Simulation summary

compound & system & functional & remark & E_B(Ti 2p3/2) − E_B(Ti 2p3/2 of Ti bonded to 4 Cl in gas-phase TiCl4) [eV] \\
\hline
clean anatase TiO2(101) surface & Ti atom (bonded to 4 Cl, and to 2 O of the surface) of intact adsorbed TiCl4, coverage 0.86 × 10¹⁴ cm⁻² & HSE06 ΔSCF on r2SCAN+rVV10 geometries & not checked against measurements; less sure for a transition metal in a compound & -1.41 \\